formula & system & theory & remark & result \\
\hline
interstitial N$_{2}$ in a-InGaZnO$_{4}$ & at a site beside a void where it rests at charge 0 as an N2 molecule, with N bonded to no metal, and N bonded to no metal, Fermi level at the conduction band minimum, against N2 gas & HSE06 (relaxed in HSE06) & a learned potential made the glass; not checked against measurements; without dispersion; one site in one model & E$_{form}$, charge state 0 0.92 eV \\
MoH$_{2}$/Mo(321) adsorption system & - & r2SCAN+rVV10//rev-vdW-DF2 & the same calculation in rev-vdW-DF2 missed its lab check & energy of formation from Mo(s) and H$_{2}$(g) -0.99 eV \\
Rh(CH$_{3}$)Cl$_{2}$/Rh(111) adsorption system & - & RPBE//rev-vdW-DF2 & the same calculation in rev-vdW-DF2 missed its lab check & ΔE$_{form}$ (ref. Rh(s), CH$_{4}$(g), HCl(g), H$_{2}$(g)) 0.55 eV \\
Al/Rh-terminated RhAl(110) with adsorbed CH$_{3}$N(CH$_{2}$)CH$_{2}$ & - & r2SCAN+rVV10//rev-vdW-DF2 & the same calculation in rev-vdW-DF2 missed its lab check & E$_{form}$ (ref. CH$_{4}$(g), NH$_{3}$(g), H$_{2}$(g)) 2.83 eV \\
CH$_{3}$CH(CH$_{3}$)C(CH$_{3}$)CH$_{3}$/Ru(10-11) adsorption system & - & RPBE//rev-vdW-DF2 & the same calculation in rev-vdW-DF2 missed its lab check & formation energy relative to CH$_{4}$(g) and H$_{2}$(g) 5.46 eV \\
SiH$_{3}$/Ir(111) adsorption system & - & r2SCAN+rVV10//rev-vdW-DF2 & the same calculation in rev-vdW-DF2 missed its lab check; some starts fell apart, so it may be short-lived & formation energy relative to SiH$_{4}$(g) and H$_{2}$(g) -1.30 eV \\
Co/Si-terminated CoSi(100) with adsorbed CH$_{3}$CCH$_{3}$ & - & rev-vdW-DF2 & this method missed its lab check & formation energy relative to CH$_{4}$(g) and H$_{2}$(g) 1.82 eV \\
SiBrCl2 adsorbed on Si/Ti-terminated C54-TiSi2(131) (axes a < b < c) & - & RPBE//rev-vdW-DF2 & the same calculation in rev-vdW-DF2 missed its lab check & E$_{f}$ (vs. HCl(g), SiH$_{4}$(g), HBr(g), H$_{2}$(g)) -3.24 eV \\
MoCp adsorbed on Si-terminated hexagonal MoSi2(10-11) & - & rev-vdW-DF2 & this method missed its lab check & formation energy relative to Mo(s), CH$_{4}$(g) and H$_{2}$(g) 4.26 eV \\